{"compound": "γ-molybdenum monocarbide(101̄0) surface", "space_group": "P6̄m2, #187", "method": "RPBE", "adsorption energy of O by RPBE [eV]": -0.981}
{"compound": "pyrite-type palladium diarsenide(100) surface", "method": "RPBE", "adsorption energy of O by RPBE [eV]": 1.35, "adsorption energy of CO by RPBE [eV]": -0.12, "adsorption energy of O less that of CO by RPBE [eV]": 1.465}